Simulation summary

| Formula | Space group | Method | Result |
|---|---|---|---|
| C$_{18}$H$_{24}$N$_{10}$O$_{12}$Zn | P$\bar{1}$, #2 | r²SCAN+rVV10 | energy separation between the two highest valence bands 0.03 eV |
| Fe$_3$NiPt$_6$ | P2$_1$/m, #11 | DFT (r2SCAN) | net spin moment 1.33 μB/atom |